{"formula": "Al5Rh4Ta", "sg": "P4/mmm, #123", "xc": "SevenNet-0 (machine-learned potential)", "polycrystalline shear modulus in the Voigt-Reuss-Hill approximation [GPa]": 42.74, "VRH-averaged elastic modulus E [GPa]": 119.8, "elastic tensor component C11 [GPa]": 232.3, "elastic tensor component C12 [GPa]": 187.2, "elastic tensor component C13 [GPa]": 180.5, "elastic tensor component C33 [GPa]": 256.2}
{"formula": "HgGaAlSeTe3", "sg": "P1", "xc": "PET-OMAD-S (machine-learned potential)", "polycrystalline shear modulus in the Voigt-Reuss-Hill approximation [GPa]": 17.15, "VRH-averaged elastic modulus E [GPa]": 43.19, "polycrystalline Poisson's ratio ν (Hill average)": 0.259, "longitudinal sound velocity vl (polycrystalline) [km s⁻¹]": 2.965, "isotropic aggregate VS [km s⁻¹]": 1.690, "elastic-constant Debye temperature TD [K]": 180.0}